AuIn2SnBi in P3m1 (-1.5% biaxial strain in the (0001) plane) was studied in SCAN+rVV10, where its theoretical energy gap equals 0.00 eV.
Sn3Si2GeN8 in Cm was studied in vdW-DF-cx, where its theoretical energy gap equals 1.08 eV.
Ca4N2Se in Cmcm (at 15 GPa) was studied in HSE06, where its theoretical energy gap equals 1.90 eV.
Ga2Al4N3As3 in Cm (+2% uniaxial strain along [010]) was studied in mBEEF, where its theoretical energy gap equals 0.00 eV.
KBiCl6 in R-3m was studied in GW (G₀W₀@HSE06), where its theoretical energy gap equals 3.43 eV.
Within PBEsol, Sc2Ti2O7 in Fd-3m (at 8 GPa) is found to have a theoretical energy gap of 2.21 eV.
C6H14As4O4Te2 in P-1 was studied in HSE06+D3(BJ), where its theoretical energy gap equals 1.27 eV.
W2Ru5Ni in Amm2 (+2% biaxial strain in the (001) plane, other dimensions held) was studied in HSEsol, where its theoretical energy gap equals 0.00 eV.
CO2 in Pbcn was studied in RS-DDH, where its theoretical energy gap equals 11.67 eV.
Within PBEsol, TaRhCoZn in F-43m (+2.4% biaxial strain in the (110) plane) is found to have a theoretical energy gap of 0.00 eV.
Al3SbAs2 in P-3m1 (P-3m1 order with 33% unlike pairs) was studied in HSE06, where its theoretical energy gap equals 0.00 eV.
Hf6NiBi2 in P-62m was studied in TM, where its theoretical energy gap equals 0.00 eV.
Within PBEsol, Pt3AgAu in Cm (R3m order) is found to have a theoretical energy gap of 0.00 eV.
PdAgCuS4 in Imma (at 1.5 GPa) was studied in PBEsol, where its theoretical energy gap equals 0.00 eV.
Within PBEsol, ScSiGeTaO8 in I-4m2 (+0.8% biaxial strain in the (001) plane) is found to have a theoretical energy gap of 3.76 eV.
C12H16CdN2S8 in C2/m was studied in LDA, where its theoretical energy gap equals 1.22 eV.